With PET-MAD-S 1.6 (machine-learned potential), we obtain for ordered Sc₀.₅In₀.₅N (space group R-3m, rhombohedral) a lowest zone-center optical phonon frequency (negative if imaginary) of 155.4 cm^-1.
With PET-OMAD-S+D3(BJ) (machine-learned potential), we obtain for W2Mo2Se7Te (space group Pm) a lowest zone-center optical phonon frequency (negative if imaginary) of 31.77 cm^-1.
Calculations on ordered Si₀.₅Ge₀.₅O₂ (space group I4₁md, tetragonal) (-2% [001] uniaxial strain) with PBEsol yield a lowest zone-center optical phonon frequency (negative if imaginary) of 177.1 cm^-1.
With SevenNet-l3i5 (machine-learned potential), we obtain for Ga2 Nb1 Ti1 (space group Pmmm, orthorhombic) (-1.5% equibiaxial strain in (001)) a lowest zone-center optical phonon frequency (negative if imaginary) of 70.33 cm^-1.
With PBEsol, we obtain for ferroelectric LiNbO3 (space group R3c) (-1.6% uniaxial strain along [0001]) a lowest zone-center optical phonon frequency (negative if imaginary) of 147.4 cm^-1, an orientationally averaged electronic relative permittivity εr,∞ of 5.535, a static refractive index n(0) averaged over directions of 2.353 and an optical birefringence (extraordinary minus ordinary) of -0.049. Measurements on unstrained LiNbO3 (R3c) find an electronic permittivity of 4.5 (single crystal, at 1060 nm, square of refractive index at 1.06 um), a refractive index of 2.2 (at 1060 nm, 298 K) and a size of the birefringence of 0.09 (single crystal, at 589 nm).
Calculations on Fe1 Pd3 (space group I4/mmm, tetragonal) with MEAM (force field) yield a lowest zone-center optical phonon frequency (negative if imaginary) of 127.4 cm^-1.
With MACE-MPA-0 (machine-learned potential), we obtain for tungsten mononitride (space group P6₃mc, hexagonal) a lowest zone-center optical phonon frequency (negative if imaginary) of 75.83 cm^-1.
With MACE-MPA-0 (machine-learned potential), we obtain for ordered Zr₀.₆Ti₀.₄N (space group C2/m, monoclinic) a lowest zone-center optical phonon frequency (negative if imaginary) of 90.69 cm^-1.